1. Ho3Mg3CuGa2 (P-62m): DFT-r2SCAN volume 21.6 Å³ per atom
2. Eu2Y3P4 (R-3m): DFT-r2SCAN volume 26.3 Å³ per atom
3. MoNiSi (P-62m): DFT-r2SCAN volume 12.6 Å³ per atom
4. LaSeCl (P-62m): DFT-PBE volume 27.0 Å³ per atom